DFT results

We ran r2SCAN on r2SCAN+rVV10 geometries on an O atom (in ClMoO2; bonded to Mo; accepting an H bond from O; one of 2 alike) of the adsorbed product of the step O-H* + MoO2Cl2 → O-MoO2Cl* + HCl on OH-terminated amorphous InGaZnO$_{4}$ (6.9 OH nm⁻²) (areal coverage of 0.86 per square nanometer) (remark: one small patch, and a learned potential made the glass; the surface is metastable, as it has a lower form; the product may have lower forms) and found that its atoms-in-molecules (AIM) charge on O in the ground state is -0.87 e and its highest minus lowest initial-state O 1s core-level shift (CLS) among like atoms is 0.31 eV.
We ran ωB97M-V/SMD//B3LYP-D4 on the intermediate in the aqueous oxidation of the Si-Si bond of SiF-Si under the dimer of a nine-atom cage cut from Si(100) and capped with H (a cluster model of silicon) by H2O2 (3 further explicit waters, etchant at 1 mol/L, multistep oxidation; at this point: adduct) and found that its WBI(Si–Si_leaving) is 0.80, its IAO charge on the central Si atom is 0.71 e, its intrinsic atomic orbital (IAO) charge of the departing silicon is 0.12 e and its Si-O Wiberg bond order (new bond) is 0.60.
We ran rev-vdW-DF2 on Al(CH$_{3}$)$_{2}$* on Ru(10$\bar{1}$1) (remark: some starts fell apart, so it may be short-lived) and found that its sum of net atomic Bader charges over the adsorbate is 0.78 e, its work function change upon adsorption at one adsorbate per 0.93 nm² is -0.42 eV and its largest harmonic frequency of the adsorbed species is 3017 cm^-1.
When the gas-phase fragmentation of the loose ion–neutral complex CHF$_{2}$Br⁻ to F⁻ + CHFBr is calculated with ωB97M-V//ωB97X-D3(BJ) (remark: not checked against measurements), the dissociation energy D_0 is 2.53 eV.
When a Hf atom (bonded to 3 N and 5 C) of intact adsorbed HfCp(NMe2)3 on bare Mo(110) slab (areal coverage of 0.89 per square nanometer) is calculated with RPBE ΔSCF on r2SCAN+rVV10 geometries (remark: not checked against measurements; less sure for a transition metal in a compound), the core-level Hf 4f7/2 binding-energy shift (relative to Hf bonded to 3 N and 5 C in gaseous HfCp(NMe2)3, after adding the adsorbate-free surface's work function) is -0.15 eV.
When Sr and Hf co-doped wurtzite GaN (25% and 25% of cation sites, respectively) (fully relaxed, single Ga$_{24}$Sr$_{12}$Hf$_{12}$N$_{48}$ SQS, single domain) is calculated with DFT-HSE06 (remark: the same calculation in r2SCAN+rVV10 missed its lab check; uncertain, as one strain is very soft), the piezoelectric coefficient d$_{33}$ is 16.5 pm/V, the piezoelectric coefficient d$_{31}$ is -6.4 pm/V and the piezoelectric coefficient d$_{15}$ is -4.4 pm/V.
When a substitutional Ru impurity at the Ga site (Ru$_{\mathrm{Ga}}$) in zinc-blende gallium arsenide (#216) (charge +1, atom: As with 1 Ru at 2.37 Å and 3 Ga at 2.50 Å, 2.4 Å from the defect) is calculated with r2SCAN ΔSCF (remark: such values missed their lab check; one k-point can split like atoms by about 0.3 eV), the As 3d core-level binding energy shift from the defect-free crystal is 0.32 eV, the initial-state As 3d binding-energy shift with respect to the pristine crystal is 0.47 eV and the final-state relaxation contribution to the As 3d BE shift from the perfect-lattice value is -0.15 eV.
We ran r2SCAN-D4//PBE0-D3(BJ) on the gas-phase reaction WCl6 + SiH4 → WHCl5 + SiH3Cl (remark: not checked against measurements) and found that its enthalpy of reaction at 298 K is 16.1 kJ mol⁻¹.
We ran DFT-r2SCAN on an O atom (bonded to 3 Ga; 3.33 Å from the defect) at interstitial H (charge -1; as a hydroxyl; nearest metals Ga at 2.6 Å, Ga at 2.6 Å, Ga at 2.8 Å, Ga at 2.8 Å and Ga at 2.9 Å) in Ga$_{2}$O$_{3}$ in the amorphous phase (remark: such values missed their lab check; a learned potential made the glass; metals trap two of the electrons, and in HSE06 such forms are almost never as stable as charge +1) and found that its ¹⁷O C_Q is 5.20 MHz and its quadrupolar asymmetry parameter η$_{Q}$ is 0.17.
We ran ωB97M-V without VV10//ωB97X-D3(BJ) on gaseous AlMe2(dmae) (name: (2-dimethylaminoethoxo)dimethylaluminium) (remark: not checked against measurements) and found that its average static electronic dipole polarizability is 16.2 Å3.
We ran r2SCAN+rVV10 on rescaled rev-vdW-DF2 geometries on Al_Si in NiSi(111) (Ni/Si-terminated, site depth 2.5 Å) (lattice parameters b < a < c) (remark: the same calculation in rev-vdW-DF2 missed its lab check on pure metals) and found that its substitution energy of Al for Si relative to bulk Al and bulk Si is -0.01 eV and its segregation energy ΔE$_{seg}$ referenced to a like site 4.9 Å beneath the surface (negative values favour this site) is 0.06 eV.
When one impact of a neutral 6.8 eV Xe atom on adsorbate-free Pt(111) (incident axis tilted 45° from the surface normal, two top-layer Pt atoms 1.61 and 1.20 Å off axis, slab T = 0 K, depth from the top host atom (+ below, − above)) is calculated with r2SCAN molecular dynamics (remark: one trajectory, not a mean), the projectile depth at 1.3 fs is -4.27 Å, the projectile depth at 24 fs is -3.76 Å, the projectile depth at 44.4 fs is -3.30 Å, the projectile depth at 64.8 fs is -2.83 Å, the projectile depth at 85.6 fs is -2.39 Å and the projectile depth at 103.6 fs is -2.08 Å.